Within rev-vdW-DF2, the band of the antisymmetric C-H stretch of CH2 bonded to C and O (mixed with the antisymmetric C-H stretch of CH3 bonded to C; one mode per cell) at the reacting site after the step O-H* + SiMe3(OEt) → O-SiMe2(OEt)* + CH4 on amorphous SiO2 slab bearing 4.1 OH per square nanometer of surface (cell area 1.5 nm²) (remark: such values missed their lab check in r2SCAN+rVV10; one small patch, and a learned potential made the glass; the product may have lower forms) is found to have an ω_harm of 3000 cm⁻¹.